Computed values

amorphous gallium-zinc oxide (1:5 Ga:Zn), Zn atom (bonded to 5 O at 2.01 to 2.24 Å), defect-free, quenched sample 3 by HSE06 on r2SCAN geometries (remark: such values missed their lab check; a learned potential made the glass) → ⁶⁷Zn quadrupole coupling C_Q (eQV_zz/h) 9.2 MHz
amorphous gallium-zinc oxide (1:2 Ga:Zn), Zn atom (bonded to 4 O at 1.88 to 2.10 Å) (the lower in coupling of 2 such), defect-free, quenched sample 7 by HSE06 on r2SCAN geometries (remark: such values missed their lab check; a learned potential made the glass) → ⁶⁷Zn quadrupole coupling C_Q (eQV_zz/h) 22.1 MHz